| formula | symmetry | method | formation energy [eV per atom] |
|---|---|---|---|
| TaNiPt$_2$ | P2$_1$ | DFT-r2SCAN | -0.64 |
| GaAlCl$_4$ | I4$_1$/a | r2SCAN+D4 | -1.50 |
| GaTiO$_3$I | R-3 | DFT-r2SCAN | -2.34 |
| Ca$_7$Hg$_5$O$_6$Br$_{12}$ | P2$_1$/m | r2SCAN+rVV10 | -1.83 |
| K$_2$NaAuO$_2$ | Ibam | r2SCAN+rVV10 | -1.13 |
| Bi$_2$Ga$_3$Te$_6$ | P-3m1 | r2SCAN+rVV10 | -0.32 |
| Rb$_2$GaCl$_7$ | P2$_1$/m | DFT-r2SCAN | -1.52 |
| Na$_5$Ir$_2$(HF$_2$)F$_{10}$ | C2 | DFT-r2SCAN | -2.27 |
| KLiHgS$_2$ | I-4m2 | r2SCAN+rVV10 | -1.00 |
| TlPd$_2$Se$_3$ | P-3m1 | DFT-r2SCAN | -0.46 |
| TaO2(ClO2) | P21 | r2SCAN+rVV10 | -1.65 |
| LaNi$_2$Pt$_3$ | P6/mmm | DFT-r2SCAN | -0.71 |
| ZrCoC$_2$ | Amm2 | DFT-r2SCAN | -0.28 |
| Y3IrI2Br | P2_1/m | r2SCAN+rVV10 | -1.40 |
| RaAg2Tl | Pmma | DFT-r2SCAN | -0.22 |
| NbS$_2$ICl | Cm | r2SCAN+rVV10 | -1.00 |
| Li$_7$PbSi$_2$ | Cmmm | DFT-r2SCAN | -0.28 |
| Li2MgGa | F-43m | DFT-PBE | -0.24 |
| Ta$_3$W$_2$NiSi$_3$ | Amm2 | DFT-PBE | -0.49 |
| BaIn$_2$ | Imma | DFT-PBEsol | -0.55 |
| BaNiAsH | P4/nmm | DFT-r2SCAN | -0.71 |
| ZnTe$_4$Cl$_4$ | I-4 | r2SCAN+D4 | -0.66 |
| K$_2$Zr$_3$OF$_{12}$ | R-3m | DFT-r2SCAN | -3.89 |
| KAsF6 | F-43m | r2SCAN+rVV10 | -2.64 |